We ran DFT (r2SCAN) on Na substituting for Li (9-fold site) in LiP (space group P21/c) (1 in 32) and found that its lattice constant a is 5.608 Å, its length of lattice vector b is 4.970 Å, its c is 10.28 Å, its average nearest-neighbor distance at the 9-coordinate dopant site is 2.868 Å and its volumetric strain based on volume per atom is 1.093 %.
We ran GFN1-xTB (tight binding) on Ag3Br4Cl (space group Cm) (remark: doubtful: it relaxed to a cell whose proportions differ from the given one's by over 8%) and found that its mean atomic volume is 28 Å^3/atom.
When Cl substituting for S (next to 1 Ta and 2 V) in Ta2WVS8 (space group Pmm2) (1 in 16) is calculated with DFT (PBEsol), the electronic DOS in a window of about ±0.4 eV centered on the Fermi energy is 0.509 states/eV per atom, the near-E_F spin polarization is -5.31 %, the total spin magnetic moment of the cell is 1.053 μB and the maximum local spin moment is 0.492 μB.
We ran DFT (LDA) on a neutral C vacancy (next to 4 Si) in WSi2C3 (space group P3m1) (24-atom host supercell) and found that its electronic DOS in a window of about ±0.4 eV centered on the Fermi energy is 0.331 states/eV per atom.
When Sn-site Pb (next to 3 S and 3 Se) in Sn4NbS8Se2 (space group P-3m1) (1 out of 16) is calculated with rVV10, the electronic DOS in a window of about ±0.4 eV centered on the Fermi energy is 0.241 states/eV per atom.
We ran DFT (LDA) on NiAl8MoTiTa (space group P3m1) (remark: doubtful: it includes the strain energy of another functional's geometry) and found that its ΔE_mix vs. P3m1 Ta2MoAl8Ni and P3m1 Ti2MoAl8Ni is -6.412 meV/atom.
We ran r²SCAN+D3(BJ) on a 2D form of MoTa2S5Se (space group Cm) (1-layer) and found that its cleavage energy E_cl is 0.5 J/m2.
We ran hybrid DFT (HSE06) on the La2Ca4As3O2(101) surface (space group I4/mmm) (8.9 Å thin film) and found that its WF is 2.4 eV.
When MgGa2Se3Te (space group C2) is calculated with SCAN (remark: doubtful: it includes the strain energy of another functional's geometry), the formation enthalpy is -0.8 eV atom⁻¹.
When the TiEuO3Cl(110) surface (space group C2/m) (10.7 Å thin film) is calculated with DFT (PBEsol), the electronic DOS in a window of about ±0.2 eV centered on the Fermi energy is 1.256 states/eV per atom, the near-E_F spin polarization is 100 % and the maximum local spin moment is 6.058 μB.
When the Co2Fe8Si(100) surface (space group C2/m) (13.7 Å thin film) is calculated with PBEsol+DMFT, the calculated energy gap is 0.0 eV.
We ran GAM on a neutral Cd vacancy (site 5 of 5) in Cd5PbS2Se4 (space group Cm) (36-atom host supercell) and found that its calculated widest band gap in the vicinity of the Fermi level is 0.689 eV and its calculated highest occupied to lowest unoccupied eigenvalue gap is 0.283 eV.
When Y-site Hf in WYO4 (space group C2/c) (1 out of 4) is calculated with hybrid DFT (HSE06), the electronic DOS in a window of about ±0.4 eV centered on the Fermi energy is 0.227 states/eV per atom.
We ran DFT (r2SCAN) on the tetragonal WBaO4(001) surface (6.3 Å thin film) and found that its E_vac − E_CBM is 2.0 eV.
We ran hybrid DFT (HSE06) on a film, in (101) orientation, of Ru2EuAs2 (thickness of about 8 Å, with substitution of the outermost As by Si) and found that its magnetization M is 1.4 μB per atom.
When Se-site P (next to 4 Mo) in Chevrel-phase Mo6NaSe8 (1 out of 16) is calculated with HSEsol, the electronic DOS in a window of about ±0.4 eV centered on the Fermi energy is 0.301 states/eV per atom.
We ran DFT (PBEsol) on PbSrBaS4 (space group P2_1/m) and found that its median optical excitation energy is 4.991 eV and its directionally averaged hole effective mass (harmonic mean) is 0.448 m0.
When the NbNaK2Se4(100) surface (space group I-42m) (12.0 Å thin film) is calculated with TASK, the VBM depth below vacuum is 5.9 eV.
We ran PET-OMAD-S (machine-learned potential) on Sr-site Ba in AlZn7Sr2 (space group C222) (1 out of 6) and found that its substitution energy E_sub is 0.3 eV.
We ran DFT (r2SCAN) on a neutral N vacancy (next to 6 In) in YSc2In3N6 (space group P4/mmm) (48-atom cell) and found that its average outward movement of the atoms coordinating the defect site is 0.030 Å and its maximum atomic displacement in the host lattice is 0.042 Å.
We ran DFT (r2SCAN) on MoP (space group P6_3/mmc) (at a (0001) biaxial strain of +1%) and found that its electronic DOS in a window of about ±0.4 eV centered on the Fermi energy is 0.385 states/eV per atom.
We ran DFT (LDA) on a neutral interstitial H atom in Sn4GaMg3 (space group Pmmm) (32-atom simulation cell, with respect to the elemental phases) (remark: doubtful: it includes the strain energy of another functional's geometry) and found that its ΔE_f is 0.5 eV.
When MgZn6Ga2 (space group Immm) is calculated with DFT (PBEsol), the electronic DOS in a window of about ±0.2 eV centered on the Fermi energy is 0.318 states/eV per atom.
When the (10-10) surface of TiPd7Cu4 (space group P-3m1) (3.7 Å film) is calculated with PBEsol+DMFT, the calculated energy gap is 0.0 eV.